Simulation summary

a bilayer of α-In2Se3-type In2S3 (fourfold side down) on α-In2Se3-type In2S3 (fourfold side up) sliding from AcBbA BcCaB to AcBbA CaAbC stacking (under a vertical pressure of 8 GPa, sites lettered from the bottom, anions in capitals) was studied in r2SCAN+rVV10 (remark: not checked against measurements), where its absolute electrostatic potential step across an isolated α-In2Se3-type In2S3 layer on this lattice equals 1.64 V.